We ran LAK ΔSCF on r2SCAN geometries on an In atom (with a share of the trapped electrons; neighbours O at 2.10, 2.24 and 2.30 Å; nearest metal In at 2.99 Å; 3.11 Å from the defect) at interstitial H (charge -1; as a hydroxyl; nearest metals Zn at 2.4 Å, Ga at 2.4 Å, Zn at 2.7 Å, In at 3.1 Å and In at 3.3 Å) in InGaZnO4 in the amorphous state (remark: not checked against measurements; a learned potential made the glass; metals trap two of the electrons, and in HSE06 such forms are almost never as stable as charge +1; includes a lasting rearrangement of the glass; without the cell's charged background, about 0.2 eV higher per unit of positive charge) and found that its core-level In 3d binding-energy shift (relative to its element's mean in the defect-free film) is 0.40 eV.

When an Y substitutional on In in bixbyite In2O3 (charge 0, on the In site with 6 O at 2.13 to 2.23 Å, atom: In with 6 O at 2.13 to 2.23 Å, 5.1 Å from the defect) is calculated with HSE06 ΔSCF on r2SCAN geometries (remark: such values missed their lab check, which had only other elements), the core-level In 3d binding-energy shift (relative to the same site in the perfect crystal) is -0.04 eV and the core-level In 3d binding-energy shift (relative to the mean over In's sites in the perfect crystal) is -0.02 eV.

We ran r2SCAN ΔSCF on an In atom (with a share of the trapped electrons; neighbours O at 2.14, 2.24, 2.37, 2.41 and 2.47 Å; nearest metal In at 2.72 Å; 2.52 Å from the defect) at an O vacancy holding one H (charge -1; as H on metal; the missing O was bonded to 2 In and 2 Ga; nearest metals Ga at 1.9 Å, Ga at 2.4 Å, In at 2.5 Å, In at 2.6 Å and In at 2.7 Å) in amorphous indium gallium oxide with an atomic In:Ga ratio of 1:2 (remark: not checked against measurements; a learned potential made the glass; metals trap two of the electrons, and in HSE06 such forms are almost never as stable as charge +1; without the cell's charged background, about 0.2 eV higher per unit of positive charge) and found that its core-level In 3d binding-energy shift (relative to its element's mean in the defect-free film) is 0.08 eV.

We ran HSE06 ΔSCF on r2SCAN geometries on an In atom (with a share of the trapped electrons; neighbours O at 2.14, 2.15, 2.31 and 2.33 Å; nearest metal In at 3.04 Å; 2.55 Å from the defect) at interstitial H (charge -1; as a hydroxyl; nearest metals In at 2.5 Å, In at 2.6 Å, In at 2.7 Å, Zn at 2.8 Å and In at 2.8 Å) in amorphous multicomponent oxide with In, Ga and Zn cations in a mole ratio of 3:1:1 (remark: not checked against measurements; a learned potential made the glass; metals trap two of the electrons, and in HSE06 such forms are almost never as stable as charge +1; includes a lasting rearrangement of the glass; without the cell's charged background, about 0.2 eV higher per unit of positive charge) and found that its core-level In 3d binding-energy shift (relative to its element's mean in the defect-free film) is -0.47 eV.